Calculated properties

| formula | space group | case | theory | calculated smallest direct gap [eV] |
|---|---|---|---|---|
| SnF2 (tin fluoride) | P41212 | (0 0 1) facet, 10.6 Å thick layer | PBEsol | 3.170 |